Computed values

Within RPBE ΔSCF on r²SCAN+rVV10 geometries, a surface Pt atom (bonded to 9 Pt, and to C of the adsorbate; 1.0 Å below the adsorbate-free surface's top heavy atom; one of 2 alike) beside the adsorbed product of the step Pt(MeCp)Me3 → C9H15Pt* + H* (Pt(MeCp)Me3 dissociates at a C-H bond of the ring's methyl) on Pt(111), with a quarter layer of O in fcc hollows (2×2) (coverage 0.94 per nm²) (remark: its lab check passed, but had no case like this; the program warned about the relaxation's electronic state; the product may have lower forms) is found to have a Pt 4f7/2 binding energy (referenced to the Fermi level, calibrated to one measured line) of 71.16 eV and a platinum 4f7/2 core-electron binding energy shift (ΔCEBE) from the same level in the substrate of 0.10 eV.